Simulation summary

amorphous HfO2 with 6.7 OH per nm², HfCl4 adsorbed on a full inhibitor layer of butyltrihydroxysilane (bound by Si(nBu)(OH)3 + OH* → SiC4H11O3* + H2O; 4.2 per nm²), less one molecule per cell,, 1.19 nm² cell | transition-state theory on r²SCAN+rVV10 (remark: not checked against measurements; one patch of a glass that a learned potential made; the reference layer relaxed to a lower form; with estimated vibrations) | Arrhenius parameter Ea of molecular desorption at 250 °C: 1.61 eV | log₁₀ of the Arrhenius prefactor for desorption of the intact molecule, in s⁻¹, at 250 °C: 17.3 | log10 of the molecular desorption rate constant in s⁻¹ at 150 °C: -1.9 | log10 of the molecular desorption rate constant in s⁻¹ at 250 °C: 1.8 | log10 of the molecular desorption rate constant in s⁻¹ at 350 °C: 4.3